Simulation summary

orthorhombic Cr₂TaNbC₄ (Imma) (Imma ordering, 46% unlike pairs) was studied in GGA-PBEsol, where its volume per atom equals 10 Å³ per atom.
Within r²SCAN, Sc4TaP5 (Immm) is found to have a N(E) within ~0.2 eV of E_F of 0.240 states/eV per atom.